First-principles data

| formula | symmetry | system | theory | remark | result |
|---|---|---|---|---|---|
| SnMgAs2 | R3m | In_Mg defect, In doping level: 25% | r²SCAN+D3(BJ) | - | density of states within about 0.4 eV of the Fermi level 0.161 states/eV per atom |
| LiP5 | Pna21 | Si_P defect (site 5 of 5), substituted fraction x = 1/20 | DFT-PBE | doubtful | calculated gap between filled and empty levels 0.166 eV |
| wurtzite CuCl | P63mc | (11-20) surface, 3.8 Å film | DFT-PBE | - | ionization energy 4.83 eV |
| W2Nb2Se5Te3 | P3m1 | neutral v_Nb defect (next to 6 Se), vs. pure elements, 36 atoms/cell | DFT (LDA) | doubtful: it includes the strain energy of another functional's geometry | defect formation energy 4.84 eV |
| CrTiN2(110) surface | P4/mmm | 8.4 Å thick layer | DFT-PBE | - | density of states within about 0.2 eV of the Fermi level 0.391 states/eV per atom; spin polarisation near the Fermi level 21.37 %; largest spin moment on one atom 2.332 μB |
| PtIrSi2(010) surface | P21/m | 3.5 Å thick layer | PW91 | - | surface energy 1.49 J/m2 |
| Al3PSb2(100) surface | Imm2 | 10.5 Å thick layer | HSE06@PBE | - | electron affinity 4.23 eV |
| Mo5As4 | I4/m | - | DFT-r2SCAN | doubtful: it includes the strain energy of another functional's geometry | energy of formation -0.32 eV/atom |